At the GGA-PBE level, Ag5Cl3IBr (space group Imm2) (remark: doubtful: it includes the strain energy of another functional's geometry) shows a ΔE_mix vs. Immm Ag₅Cl₃I₂ and Immm Ag₅Cl₃Br₂ of 1.256 meV atom⁻¹.